Within r2SCAN+D4, TaMoTe4 (Pmma) is found to have a rigidity modulus of 25 GPa and a tensile modulus of 61 GPa. tetragonal C4Hf4NNb (No. 87) was studied in DFT-r2SCAN, where its rigidity modulus equals 203 GPa and its tensile modulus equals 486 GPa. Within r2SCAN+rVV10, triclinic HoPSe4 (No. 2) is found to have a rigidity modulus of 12 GPa and a tensile modulus of 30 GPa. monoclinic AlGePd2 (No. 11) was studied in DFT-r2SCAN, where its rigidity modulus equals 50.8 GPa and its tensile modulus equals 136 GPa. Within DFT-r2SCAN, calcite-type BCrO3 is found to have a rigidity modulus of 125 GPa and a tensile modulus of 314 GPa. Within r2SCAN+U, monoclinic Cl4Cs2Ti (No. 15) is found to have a rigidity modulus of 8 GPa and a tensile modulus of 21 GPa. cubic Au3Lu3Sb4 (No. 220) was studied in DFT-r2SCAN, where its rigidity modulus equals 41 GPa and its tensile modulus equals 108 GPa. hexagonal C5Mo4Ta (No. 194) was studied in DFT-PBEsol, where its rigidity modulus equals 224 GPa and its tensile modulus equals 557 GPa. orthorhombic AlGa2Ni3 (No. 19) was studied in DFT-r2SCAN, where its rigidity modulus equals 76 GPa and its tensile modulus equals 199 GPa. Sc3Ni5B2 (P4/mbm) was studied in DFT-r2SCAN, where its rigidity modulus equals 46 GPa and its tensile modulus equals 125 GPa. Sr2MnCu2N (Cmmm) was studied in DFT-r2SCAN, where its rigidity modulus equals 34 GPa and its tensile modulus equals 85 GPa. ScAlSe3 (Pnma) was studied in DFT-r2SCAN, where its rigidity modulus equals 18 GPa and its tensile modulus equals 46 GPa. orthorhombic Fr3SbTe3 (No. 62) was studied in r2SCAN+D4, where its rigidity modulus equals 4 GPa and its tensile modulus equals 10 GPa. Within DFT-r2SCAN, trigonal AsHf7Sc6Te31Ti3 (No. 156) is found to have a rigidity modulus of 13 GPa and a tensile modulus of 33 GPa. TaSbO4 (Pnna) was studied in DFT-r2SCAN, where its rigidity modulus equals 52 GPa and its tensile modulus equals 134 GPa. Within r2SCAN+rVV10, PbAlVO5 (P31) is found to have a rigidity modulus of 17 GPa and a tensile modulus of 47 GPa. Within DFT-r2SCAN, MgCrTi2N4 (I-4m2) is found to have a rigidity modulus of 196 GPa and a tensile modulus of 467 GPa. tetragonal GeLi2PbS4 (No. 121) was studied in DFT-r2SCAN, where its rigidity modulus equals 20 GPa and its tensile modulus equals 51 GPa. Within r2SCAN+rVV10, orthorhombic Al2Cu2HgTe5 (No. 21) is found to have a rigidity modulus of 23 GPa and a tensile modulus of 60 GPa. cubic In2Pd (No. 229) was studied in DFT-r2SCAN, where its rigidity modulus equals 41 GPa and its tensile modulus equals 107 GPa. hexagonal Ba5Ge13Mg18 (No. 189) was studied in DFT-r2SCAN, where its rigidity modulus equals 38 GPa and its tensile modulus equals 91 GPa. Within DFT-r2SCAN, CaTaN2 (P63/mmc) is found to have a rigidity modulus of 139 GPa and a tensile modulus of 344 GPa. Within DFT-r2SCAN, monoclinic ordered Mg0.3Zn0.7F2 (No. 10) is found to have a rigidity modulus of 42 GPa and a tensile modulus of 112 GPa. Within DFT-r2SCAN, rhombohedral Ba3O9W2 (No. 167) is found to have a rigidity modulus of 26 GPa and a tensile modulus of 70 GPa.